Formula & Symmetry & Method & Result \\
\hline
HfGeN2 & P4/mmm & PBE & θ$_{D}$ from elastic constants 428.3 K \\
TiBiFe2O6 & R3 & PET-OMat-S (machine-learned potential) & atomic volume 12.2 A^3/atom \\